splitting of CHCHCHCCHCH* into co-products CHCHCCH* and C2H2* on the (10-11) face of ruthenium | RPBE//rev-vdW-DF2 | forward barrier E_a,fwd, referenced to the adsorbed reactant: 0.62 eV
HCHO* decomposition to CH2* + O* over Mo/N-terminated β-Mo2N(001) | optB88-vdW//rev-vdW-DF2 (remark: the same calculation in rev-vdW-DF2 missed its lab check) | forward barrier E_a,fwd, referenced to the adsorbed reactant: 0.97 eV | E_TS relative to the gas-phase reactant: -1.31 eV
surface reaction SiFI* → SiI* + F* on the Ni-terminated δ-Ni2Si(100) surface (axes b < a < c) | rev-vdW-DF2 (remark: this method missed its lab check; an adsorbate has partly split) | forward barrier E_a,fwd, referenced to the adsorbed reactant: 1.28 eV
the reaction Al(acac)Cl2* → AlCl2* + acac* on Al/Ni-terminated NiAl(110), acac: acetylacetonate | rev-vdW-DF2 (remark: this method missed its lab check) | forward barrier E_a,fwd, referenced to the adsorbed reactant: 0.75 eV | E_TS relative to the gas-phase reactant: -0.30 eV
surface reaction NHN(a) → N2(a) + H(a) on the N termination of ε-TaN(10-11) | rev-vdW-DF2 (remark: this method missed its lab check) | forward barrier E_a,fwd, referenced to the adsorbed reactant: 1.31 eV
the reaction RhCp(CO)2* → RhCp(CO)* + CO* on Rh(111) | RPBE//rev-vdW-DF2 (remark: it probably has a faster way to split) | forward barrier E_a,fwd, referenced to the adsorbed reactant: 0.03 eV | E_TS relative to the gas-phase reactant: -1.39 eV
SiCl2* → SiCl* + Cl* on Si-terminated TiSi(210) (b < c < a) | optB88-vdW//rev-vdW-DF2 (remark: the same calculation in rev-vdW-DF2 missed its lab check) | forward barrier E_a,fwd, referenced to the adsorbed reactant: 0.11 eV | E_TS relative to the gas-phase reactant: -2.31 eV
decomposition of SiH4* into SiH3* and H* over the Mo/Si-terminated (110) facet of MoSi2 in its tetragonal phase | optB88-vdW//rev-vdW-DF2 (remark: the same calculation in rev-vdW-DF2 missed its lab check) | forward barrier E_a,fwd, referenced to the adsorbed reactant: 0.02 eV | E_TS relative to the gas-phase reactant: -1.11 eV
dissociation of adsorbed NH2N into adsorbed NHN and H on W(110) | RPBE//rev-vdW-DF2 | forward barrier E_a,fwd, referenced to the adsorbed reactant: 1.13 eV
reaction HF* → F* + H* on Al-terminated θ-CuAl2(001) precovered with 10.9 F per nm², in-plane cell area 1.46 nm² | RPBE//rev-vdW-DF2 (remark: the surface itself rearranges; the layer rearranges into a lower form than its reference; the layer has a lower arrangement that the search missed; the barrier may be too high, as the path starts above the reactants' lowest state; counts from the reactant's rearranged layer; the top may be too high, as its layer is in a higher form than the reactant's; the search may have missed a lower arrangement of the layer; may include a further rebuilding of the surface; the saddle is mainly another motion than the bond's breaking) | forward barrier E_a,fwd, referenced to the adsorbed reactant: 0.82 eV
dissociation of adsorbed SiH3SiH2SiH2 into adsorbed SiH3SiH2 and SiH2 on Si-terminated ZrSi2(021) (lattice parameters c < a < b) | r²SCAN+rVV10//rev-vdW-DF2 (remark: the same calculation in rev-vdW-DF2 missed its lab check) | forward barrier E_a,fwd, referenced to the adsorbed reactant: 0.71 eV
loss of one H atom from adsorbed CH3CNCH3 to the Al/Ir-terminated IrAl(110) surface, leaving CH3CNCH2* and H* | optB88-vdW//rev-vdW-DF2 (remark: the same calculation in rev-vdW-DF2 missed its lab check; a stray imaginary mode, so a lower structure may lie near) | forward barrier E_a,fwd, referenced to the adsorbed reactant: 1.14 eV
SiHCl2(ads) → SiHCl(ads) + Cl(ads) on Si-terminated RhSi(011) (MnP type, axes b < a < c) | rev-vdW-DF2 (remark: this method missed its lab check) | forward barrier E_a,fwd, referenced to the adsorbed reactant: 0.05 eV
NH2* → NH* + H* step on an Mo(110) surface pre-dosed with 12.5 NH per nm², in-plane cell area 1.12 nm² | RPBE//rev-vdW-DF2 (remark: the barrier may be too high, as the path starts above the reactants' lowest state) | forward barrier E_a,fwd, referenced to the adsorbed reactant: 1.17 eV | E_TS(covered) − E_TS(clean), both relative to the gas phase: 1.36 eV
dissociation of an adsorbed C6 chain into CCCC* and C2* on the Al-terminated RuAl(100) surface, chain-C6: a chain of bare carbon atoms | RPBE//rev-vdW-DF2 | forward barrier E_a,fwd, referenced to the adsorbed reactant: 1.86 eV
the reaction CH3CH(CH2)NCHCNC(CH2)CH2* → CH3CH(CH)NCHCNC(CH2)CH2* + H* on Ni(111) | r²SCAN+rVV10//rev-vdW-DF2 (remark: the same calculation in rev-vdW-DF2 missed its lab check; its magnetic state may differ from rev-vdW-DF2's) | forward barrier E_a,fwd, referenced to the adsorbed reactant: 0.44 eV
loss of one H atom from adsorbed TiH(NH) to the N/Ti-terminated TiN(100) surface, leaving Ti(NH)* and H* | RPBE//rev-vdW-DF2 | forward barrier E_a,fwd, referenced to the adsorbed reactant: 1.54 eV
CH3NH2* → CH2NH2* + H* on C49 TiSi2(021) (Si-terminated, a < c < b setting) | rev-vdW-DF2 (remark: this method missed its lab check) | forward barrier E_a,fwd, referenced to the adsorbed reactant: 1.15 eV | E_TS relative to the gas-phase reactant: 0.15 eV
dissociation of adsorbed CH2OH into adsorbed CHOH and H on Ir(111) | RPBE//rev-vdW-DF2 | forward barrier E_a,fwd, referenced to the adsorbed reactant: 0.51 eV
dissociation of adsorbed CH3C(N)CH2O into adsorbed CH3C(N)CHO and H on Cu(111) | RPBE//rev-vdW-DF2 | forward barrier E_a,fwd, referenced to the adsorbed reactant: 1.07 eV
dissociation of adsorbed CCCC into 2 adsorbed C2 on the Al/Sc-terminated Al3Sc(111) surface | rev-vdW-DF2 (remark: this method missed its lab check) | forward barrier E_a,fwd, referenced to the adsorbed reactant: 0.88 eV
reaction Co(acac)* → Co* + acac* on Co(0001), acac: acetylacetonate | r²SCAN+rVV10//rev-vdW-DF2 (remark: the same calculation in rev-vdW-DF2 missed its lab check; the saddle has no imaginary mode on a rigid slab) | forward barrier E_a,fwd, referenced to the adsorbed reactant: 0.57 eV
loss of one Br ligand from Al(CH3CH(CH2)CH3)Br2* to form Al(CH3CH(CH2)CH3)Br* and Br* on Al3Ta(110) with Al termination | RPBE//rev-vdW-DF2 | forward barrier E_a,fwd, referenced to the adsorbed reactant: 0.25 eV | E_TS relative to the gas-phase reactant: -0.73 eV
the reaction CH2C(CH2)N* → CH2CN* + CH2* on Si-terminated CoSi2(111) | rev-vdW-DF2 (remark: this method missed its lab check) | forward barrier E_a,fwd, referenced to the adsorbed reactant: 1.79 eV